* strontium cadmium arsenide (Sr2CdAs2) (space group Cmc2_1): HISS calculated energy gap 1.50 eV
* Ta5Pt intermetallic (space group Cmmm), keeping the V5Pt lattice: DFT-PBEsol wavenumber of the lowest-lying optical phonon at the Brillouin zone centre (negative if imaginary) 122.4 cm^-1